Simulation summary

L12 AuCu₃, neutral N interstitial (Nᵢ), Au-rich limit, 32-atom supercell by LDA (remark: doubtful: it includes the strain energy of another functional's geometry) → formation energy 0.24 eV
Pd₂Pt₂GeSi₃ (Pm), neutral Pt-site vacancy (V_Pt) (next to 2 Ge, 4 Pd and 4 Si), 32-atom cell, μi = μi(pure element) by r²SCAN (remark: doubtful: it includes the strain energy of another functional's geometry) → formation energy 2.41 eV
CsSeO₄ (I4₁/amd), neutral Se-site vacancy (V_Se), 24-atom cell, μi = μi(pure element) by MACE-MPA-0 (machine-learned potential) → formation energy 0.52 eV
Cd₂HgS₂Se (P3m1), neutral antisite Hg on the Se sublattice (Hg_Se), (0001) biaxial strain ε = +1.6% (indexed on the ordered crystal's axes), 24 atoms per cell, elemental reference states by MACE-MPA-0 (machine-learned potential) → formation energy 1.81 eV